DFT results

| Crystal | Symmetry | Case | Method | Result |
|---|---|---|---|---|
| ZnAuZrHf | P4mm, no. 99 | - | PBEsol | C13 131.6 GPa; C33 148.0 GPa; C44 60.75 GPa; ħω_p (directional average) 3.498 eV; Drude ħω_p (ab-plane component) 3.736 eV; c-axis Drude plasma frequency 2.964 eV |
| Ti2HgZnO6 | R3, no. 146 | [0001] axis strained uniaxially by -1.2% | r2SCAN | lowest Γ-point phonon frequency excluding acoustic modes (imaginary reported as negative) 87.81 1/cm; mean electronic dielectric constant ε_∞ 5.846; n_∞ (orientational average) 2.418; signed birefringence (n_ε − n_ω) -0.213 |